| formula | symmetry | system | theory | remark | result |
|---|---|---|---|---|---|
| gas-phase formation of MoH₂Cl₃ and SiH₃Cl from MoHCl₄ and SiH₄ via ligand exchange | - | - | r2SCAN-D4//ωB97X-D3(BJ) (ωB97X-V for some structures) | not checked against measurements | activation enthalpy at 298 K (from separated reactants, doublet path) 42.6 kJ/mol |
| single Ni interstitial in silicon-rich amorphous SiN:H with 13% H content | - | defect charge -1, E_F at mid-gap, mean over cells (lowest-energy site in each) | PBEsol on r2SCAN geometries | not checked against measurements; the glass is a bond-switching model; charge or spin leaves the guest in some cells | solution energy (against bulk Ni) 1.30 eV; solution energy (against a free Ni atom) -4.16 eV |
| adsorbate-free Cu(111) | - | Ge atom (bonded to 4 N) of intact adsorbed Ge(NMe2)4, θ = 1.14 nm⁻² | r2SCAN ΔSCF on r2SCAN+rVV10 geometries | not checked against measurements; a 3p hole stands in for the 3d one; the hole is probably overscreened in this small cell | core-level Ge 3d5/2 binding-energy shift (relative to Ge bonded to 4 N in gaseous Ge(NMe2)4, after adding the adsorbate-free surface's work function) 0.79 eV; final-state (screening) part of the Ge 3d5/2 shift (relative to Ge bonded to 4 N in gaseous Ge(NMe2)4, after adding the adsorbate-free surface's work function) -1.57 eV |
| rupture of the Si–N linkage upon HF₂⁻ attack on SiF₃–NHSiF₃ (a molecular model of silicon nitride) in aqueous media | - | 3 additional explicit water molecules, 1 M etchant, associative mechanism | ωB97M-V/C-PCM//B3LYP-D4 | this method missed its lab check; ωB97M-V's Si-N barriers are far below those from measured etch rates | Gibbs energy barrier at 25 °C (largest rise from the reactants or any minimum reached first) 38.2 kJ/mol; log10 of the Eyring rate per bond in s⁻¹ (25 °C, 1 mol/L of etchant) 6.1 |
| a single Nb adatom on Ti(0001) | - | - | r2SCAN+rVV10 | this method missed its lab check on metal adatoms; functionals disagree on its spin | adsorption energy from the free atom (negative if bound) -5.186 eV |
| fluorinated monoclinic HfO₂(1̄11) surface (18.3 F/nm²) | - | F atom (bonded to C; F-C 1.35 Å) of intact adsorbed hexafluorobutadiene, θ = 0.76 nm⁻² | HSE06 ΔSCF on r2SCAN+rVV10 geometries | its lab check passed, but had no case like this; the surface is metastable, as it has a lower form | core-level F 1s binding energy (from the vacuum level of the adsorbate-free surface, calibrated to one measured line) 693.13 eV |
| Ru replacing W at the (114)[11̄0] STGB in C11b WSi₂ | - | 1 solute atom per 0.82 nm² | DFT (r2SCAN) | not checked against measurements | segregation energy from a substitutional site in bulk WSi2 (negative if bound) (most stable site) -1.36 eV |
| Hf(NH)Br₄(ads) → Hf(NH)Br₃(ads) + Br(ads) on HfN(100) with mixed Hf/N termination | - | - | r2SCAN+rVV10//rev-vdW-DF2 | this method puts whole depositions too far uphill | reaction energy (each species adsorbed separately) -0.73 eV |
| amorphous multicomponent oxide with In, Ga and Zn cations in a mole ratio of 3:1:2 | - | In atom (bonded to 5 O and 1 H; to 6 O without the defect; 2.14 Å from the defect) at an O vacancy holding two H (charge 0; as two H on metals; the missing O was bonded to 4 In; nearest metals In at 2.1 Å, In at 2.2 Å, In at 2.5 Å, In at 2.5 Å and Ga at 3.6 Å) | DFT (r2SCAN) | not checked against measurements; a learned potential made the glass; with the core hole its sign may differ | initial-state In 1s binding-energy shift (relative to its element's mean in the defect-free film) 0.35 eV; initial-state In 1s binding-energy shift (relative to the same atom without the defect) 0.29 eV |
| amorphous indium-gallium oxide (1:1 In:Ga) | - | O atom (bonded to 2 In and 1 Ga; to 2 In and 2 Ga without the defect; 2.75 Å from the defect) at an O vacancy holding one H (charge +1; as H on metal; the missing O was bonded to 3 In and 1 Ga; nearest metals In at 2.0 Å, In at 2.1 Å, Ga at 2.4 Å, In at 2.6 Å and In at 3.8 Å) | DFT (r2SCAN) | such values missed their lab check; a learned potential made the glass | quadrupole coupling C_Q of ¹⁷O 5.65 MHz; field-gradient asymmetry η 0.65 |
| GaN | - | Si–vacancy complex (Si_Ga–V_Ga), lowest-energy structure taken separately for each charge | DFT (r2SCAN) | not checked against measurements | transition level above valence band (-1/-2) 1.45 eV; pressure coefficient of the transition level's height above the valence band (-1/-2) 4 meV/GPa; pressure coefficient of the transition level's depth below the conduction band (-1/-2) 31 meV/GPa |
| tetragonal Mo₂N | #141 | interstitial Li (Liᵢ) diffusion | DFT (r2SCAN) | - | Bader charge of Li (in the lowest state) 0.79 e; magnetic moment of Li (in the lowest state) 0 μB; relaxation volume (in the lowest state) 10.2 Å³; shortest Li-N distance (in the lowest state) 1.98 Å; shortest Li-Mo distance (in the lowest state) 2.12 Å |